Crystal; Space group; System; Functional; Remark; Result
wz-CdS (P6_3mc) with 2.78% In substitution on the Cd sublattice, 5.5×10²⁰ cm⁻³; -; periodic impurity array (q = 0), undoped r2SCAN+rVV10 latt. params., w/o SOC; HSE06 on r2SCAN geometries; not checked against measurements; EF − E_CBM 0.934 eV
amorphous Ta2O5 with a surface OH density of 4.7 nm⁻²; -; etch step *Ta + *OH + HF(g) + HF(g) → *Ta-F + HF(g) + H2O(g) (HF turning OH into H2O, with a second HF as the proton's relay), at a site with one Ta that starts bonded to O at 1.88, O at 1.89, O at 1.90, O at 1.91 and O at 2.05 Å, 1.27 nm² cell; rev-vdW-DF2//r2SCAN+rVV10; "not checked against measurements; one patch of a glass that a learned potential made; the surface is metastable, as it has a lower form"; "E_coads (both molecules before reaction, negative when bound) -1.34 eV; energy of the separated products relative to the separated reactants -0.41 eV; reaction energy from separated reactants to separated products at the most favorable site found -0.52 eV; energy of the adsorbed products relative to the separated reactants -1.60 eV; E(both gaseous products desorbed) − E(both adsorbed) 1.19 eV"
θ-Al2O3; C2/m, No. 12; Mg-for-Al substitution, charge +1, spin 1, on the Al site with 6 O at a mean 1.93 Å, about Cs symmetry, nucleus: O with 3 Al at 1.77 to 1.87 Å, 2.62 Å from the atom with the most spin, mean of 2 alike; HSE06; -; spin-up minus spin-down p occupation in the atom's PAW sphere 0.053 electrons
RhAl; Pm-3m, No. 221; under uniaxial tension along [100], all other stress components relaxed; r2SCAN; "not checked against measurements; in r2SCAN an instability sets in before the peak"; engineering strain corresponding to the ideal tensile strength 55 %
gaseous GaMe2(iPr); -; name: isopropyldimethylgallium; binary-encounter-Bethe (BEB) theory on G0W0 levels//ωB97X-D3(BJ); not checked against measurements; "electron-impact ionization rate constant (Maxwellian EEDF, Te = 2 eV) 4.9e-16 m³/s; electron-impact ionization rate constant (Maxwellian EEDF, Te = 3 eV) 3.9e-15 m³/s; electron-impact ionization rate constant (Maxwellian EEDF, Te = 5 eV) 2.6e-14 m³/s; electron-impact ionization rate constant (Maxwellian EEDF, Te = 10 eV) 1.3e-13 m³/s"
m-ZrO2; -; La–N complex (La_Zr–N_O), most favourable atomic arrangement for each defect charge; DD-r2SCAN; "the supercell may bias an open shell's anisotropy; not checked against measurements"; "gradient of formation energy against tensile biaxial strain, (001) plane, charge +1, p-type limit (EF at VBM) -301 meV/%; strain derivative of the defect formation energy under uniaxial tension along [100], charge state +1, Fermi level at the VBM -130 meV/%"
wurtzite AlN; -; Ga–vacancy complex (Ga_Al–v_N), total magnetic moment 0 μB for q = +1 and 1 μB for q = 0; r2SCAN + one-dimensional multiphonon theory with HSE06 coupling; "from an extrapolated curve; other routes probably dominate; such values missed their lab check badly, and real capture can be far faster"; electron trapping cross-section at 300 K, direct multiphonon mechanism, trap charge +1 before capture 4.1e-16 cm²
β-Si3N4; P6_3/m, No. 176; Hf–O complex (Hf_Si–O_i), spin magnetic moments of 1 and 0 μB in charge states -1 and -2, respectively, metastable in charge state -2; DD-r2SCAN; "one charge is never the lowest (negative U); such values missed their lab check"; "E(q = -1, Req of q = -2) − E(q = -1, Req of q = -1) 1.28 eV; dimensionless Huang–Rhys coupling constant S for the defect relaxing in charge state -1 from its charge -2 geometry 32; effective phonon frequency ħΩ for charge state -1 in the -1/-2 configuration coordinate diagram 35 meV; E(q = -2, Req of q = -1) − E(q = -2, Req of q = -2) 1.62 eV; dimensionless Huang–Rhys coupling constant S for the defect relaxing in charge state -2 from its charge -1 geometry 42; effective phonon frequency ħΩ for charge state -2 in the -1/-2 configuration coordinate diagram 35 meV"
In-Ga-O in the amorphous phase (In:Ga at. ratio 1:2); -; "Ga atom (with a share of the trapped electrons; neighbours O at 1.89, 1.92 and 2.04 Å; nearest metal Ga at 2.41 Å; 1.59 Å from the defect) at an O vacancy (charge 0; the missing O was bonded to 3 Ga; nearest metals Ga at 1.6 Å, Ga at 2.0 Å, Ga at 2.1 Å, In at 3.3 Å and Ga at 3.4 Å)"; LAK on r2SCAN geometries; "such values missed their lab check; a learned potential made the glass; includes a lasting rearrangement of the glass"; "NQCC C_Q for Ga-71 -30.3 MHz; EFG asymmetry parameter η 0.59"
Al2SbAs; P-4m2, No. 115; Zr-for-Al substitution, alloy with an ordered atomic arrangement; HSE06; this method missed its lab check on levels; "ZPL (h⁺ capture at q = 0) 0.93 eV; relaxation energy for hole capture in charge state 0 0.15 eV; avg. phonon energy (h⁺ capture at q = 0) 28 meV; lower bound on the HR factor for hole capture at charge 0 5.5; classical barrier height Eb for nonradiative h⁺ capture at q = 0 1.00 eV; Eem (radiative h⁺ capture, initial charge 0) 0.78 eV"
4H-SiC; P6_3mc, No. 186; Ga–O complex (Ga_Si–O_i), 4H polytype, charge 0, spin 1/2, on the quasi-cubic site of Si, about Cs symmetry, nucleus: Ga with 3 C at 1.94 to 1.96 Å and 1 O at 2.01 Å, part of the defect, 2.45 Å from the atom with the most spin; HSE06; "rough, as it's sensitive to the k-mesh; the isotropic part lacks core polarization"; "smallest-magnitude principal value of the ⁶⁹Ga hyperfine tensor -23.9 MHz; gallium-69 hyperfine parameter along the principal axis of second-strongest coupling -34.8 MHz; ⁶⁹Ga A-tensor eigenvalue of largest magnitude -38.4 MHz"
the aqueous oxidation of the Si-Si bond of SiH3-SiH3 (a cluster model of silicon) by HO2⁻; -; 2 further explicit waters, etchant at 1 mol/L, an alternative to the lowest path found, multistep oxidation; PBE0-D3(BJ)/SMD//B3LYP-D4; this method missed its lab check; free energy of activation ΔG_act (25 °C, max. rise from reactants or any prior minimum) 51.4 kJ/mol
Ru; Fm-3m; in uniaxial strain normal to (111), lateral lattice held; r2SCAN; run without spin, though a magnetic state lies lower at the highest stress; minimum phonon frequency over q-points commensurate with a small supercell at a tensile strain of 3% (excluding acoustic modes at Γ, imaginary given as negative) 0.51 THz
CoAl; Pm-3m, No. 221; under uniaxial tension along [221], all other stress components relaxed; r2SCAN; run without spin, though a magnetic state lies lower at the highest stress; E_strain at tensile strain ε = 15% 197.1 meV per atom
HfB2; P6/mmm, No. 191; Re diffusing by the vacancy mechanism, at a Hf lattice site with a paired Hf vacancy, rich limits bounded by the pure elements or by spontaneously forming vacancies, no competing compounds included; RPBE on r2SCAN geometries; "the same calculation in r2SCAN missed its lab check; may not be converged with the cell's size; diffusion in real samples may be far faster"; "Q with thermal equilibrium vacancies (Hf-rich limit) 9.34 eV; Q with thermal equilibrium vacancies (B-rich limit) 6.41 eV"
formation of CH3CH(CH2)OH* and H* from CH3CH(CH3)OH* on the Rh(111) slab with Cp preadsorbed at a surface density of 1.9 nm⁻²; -; A = 1.57 nm²; harmonic transition-state theory on r2SCAN+rVV10//rev-vdW-DF2; "the same calculation in rev-vdW-DF2 missed its lab check on clean surfaces' barriers; the slab's lower magnetic state isn't used; may be too fast, as any rise to the separated fragments isn't counted"; "lg(k_fwd/s⁻¹) at 200 °C 7.1; lg(k_fwd/s⁻¹) at 300 °C 8.0; lg(k_fwd/s⁻¹) at 400 °C 8.7"
atomic H adsorbate on the Al termination of Al3Ta(110) after preadsorption of Ta to an areal density of 15.8 atoms/nm²; -; A = 1.4 nm²; rev-vdW-DF2; -; nearest-neighbour H_ads–Ta_surf distance 1.97 Å
PtAl2; Fm-3m, No. 225; K diffusing by the vacancy mechanism, substitutional on the Al site, paired with V_Al; PBEsol on r2SCAN geometries; "not checked against measurements; activation energies built on it missed their lab check"; migration barrier in all three dimensions 1.72 eV
diamond cubic Si; Fd-3m, No. 227; Pt–Sb complex (Pt_Si–Sb_Si), most favourable atomic arrangement for each defect charge; DD-r2SCAN; the spin is unsure; "relaxation volume of the defect with charge -1, electron chemical potential at the VBM 10.5 Å³; relaxation volume for q = -1, EF at the CBM 13.2 Å³; (dE_f/dε_∥)_min over orientations, (001) biaxial strain, tension positive, q = -1, EF = E_VBM -204 meV/%; maximum dE_f/dε over defect orientations for biaxial tensile strain in the (001) plane, q = -1, EF at the VBM -21 meV/%; strain derivative of the defect formation energy for uniaxial stress along [110] (tensile strain positive), charge state -1, EF at the VBM, minimum over defect orientations -112 meV/%; strain coefficient of the formation energy (tension positive) for uniaxial loading along [110] with free lateral relaxation, most positive over orientations, charge -1, Fermi level at EV 33 meV/%"
wurtzite GaN; P63mc; Be on Ga's site next to a vacancy of Ga, net spin 3 μB at charge -1 and 2 μB at charge -2, in a metastable form at charge -2; HSE06; "the spin is unsure; such values missed their lab check"; "spectral width of the emission at T = 0 K (e⁻ capture, initial q = -1) 0.31 eV; FWHM at 0 K of the luminescence from hole capture by a centre of charge -2 0.34 eV"
aqueous oxidation of the Si-As bond of SiF3-AsH2 (a cluster model of arsenic-doped silicon) by peracetic acid; -; explicit solvation by 3 extra H2O, etchant conc. 1 M, nonconcerted oxidation, alternate mechanism to the lowest found; PBE0-D3(BJ)/SMD//B3LYP-D4; "this method missed its lab check; rough, as a constrained structure stands in for a saddle"; free energy of activation ΔG_act (25 °C, max. rise from reactants or any prior minimum) 66.9 kJ/mol
monoclinic HfO2; P21/c; Ca on Hf's site next to Sn on Hf's site, charge -1, spin 1/2, about C1 symmetry, nucleus: O with 3 Hf at 2.05 to 2.13 Å, 4.93 Å from the atom with the most spin; DD-PBE0 on HSE06 geometries; "this charge is never the stable one; the sign means little, as η is near 1"; nuclear quadrupole coupling constant of ¹⁷O -0.67 MHz
Pca2_1 Hf0.5Zr0.5O2(111) ferroelectric capacitor with Rh(111) electrodes under short-circuit boundary conditions; -; 6 cation planes thick, ordered alloy, fcc Rh strained to fit the film, abrupt single-domain model, polarization counted from cubic fluorite, with 1/2 H added for each outermost cation at its top interface, polarized toward the top interface, planes counted from the interface that the polarization points away from; r2SCAN+rVV10; not checked against measurements; "layer-projected DOS at the Fermi energy, cation layer 1 0.046 per eV per cation; layer-projected DOS at the Fermi energy, cation layer 2 0.0027 per eV per cation; layer-projected DOS at the Fermi energy, cation layer 3 0.00013 per eV per cation; layer-projected DOS at the Fermi energy, cation layer 4 0.00016 per eV per cation; layer-projected DOS at the Fermi energy, cation layer 5 0.0029 per eV per cation; layer-projected DOS at the Fermi energy, cation layer 6 0.053 per eV per cation"
C interstitial near the amorphous HfO2/amorphous InGaZn4O7 interface; -; on the amorphous HfO2 side of interface 2 at 0.4 Å, 3 O neighbours in the +4 state and 2 O + 1 Zn in the +2 state; HISS; "one site in one model; a metastable level in HSE06; not converged with the cell's size; the same calculation in HSE06 missed its lab check"; (+3/+2) charge transition level above the VBM of amorphous InGaZn4O7 2.63 eV